We ran RPBE-D3//r²SCAN+rVV10 on SiH₃(NiPr₂) on the (111) face of fluorinated bixbyite In₂O₃ with 3.4 bridging F/nm² (intact molecule, surface coverage 0.56 nm^-2) (remark: not checked against measurements; at best metastable, as a reacted form is lower in r2SCAN+rVV10; a bond of the surface opens) and found that its adsorption energy (negative if bound) is -0.67 eV.